Simulation summary

a Si dangling bond (backed by two Si and one O) with added F near the interface of SiO2 on Si(001) (model 3), 0.8 Å into the Si from interface 2 by DFT-HSE06 (remark: one site in one model; shallow levels aren't counted; a lower structure may be missing) → charge state stable for all Fermi levels in the Si band gap 0.00 e
O vacancy with added F near the interface of La-doped HfO2/SiO2 on Si(001), 0.2 Å into the amorphous HfO2 from interface 2, the first interface of SiO2 with HfO2 by DFT-HSE06 (remark: one site in one model; shallow levels aren't counted) → charge state stable for all Fermi levels in the Si band gap 1 e